Calculated properties

At the PBEsol level, ZrNF [F-43m] (+1% uniaxial strain along [001]) shows an atomic volume of 11.5 Å3/atom.

According to AM05, TiV2NbO8 [Cmm2] (-3% uniaxial strain along [001], other dimensions held) has a near-Fermi-level density of states (DOS, window half-width ≈ 0.4 eV) of 0.411 states/eV per atom, a spin polarization ratio near the Fermi energy of 67.39 % and a highest spin moment of any atom of 1.266 Bohr magnetons.

According to r2SCAN, HfTaNb2Si4 [Pmmm] has a theoretical bandgap of 0.00 eV.

At the r2SCAN level, monoclinic NiP2 shows a lowest optical-branch frequency at the BZ center (negative for an imaginary mode) of 121.1 cm^-1.

According to PBEsol, PtNi3GeSi3 [Pm] (+4.5% biaxial strain in the (010) plane, other dimensions held) has a mean distance to the closest neighbouring atom of 2.374 Å, a smallest first-neighbour distance of germanium of 2.371 Å and a maximum first-shell Ge–neighbour separation r_max of 2.561 Å.

According to PBE, Sr2SnHfO6 [P4/mmm] has an atomic volume of 14.0 Å3/atom.

At the PBE level, Cs2Te3 [Cmc21] shows a hole effective mass (harmonic mean over directions) of 1.067 m₀.

At the PBEsol level, RhCo3 [R-3m] shows a density ρ of 10.16 g/cc, a mean distance to the closest neighbouring atom of 2.464 Å, a unit-cell parameter a of 2.547 Å and a mean Rh-site bond distance (CN = 12) of 2.566 Å.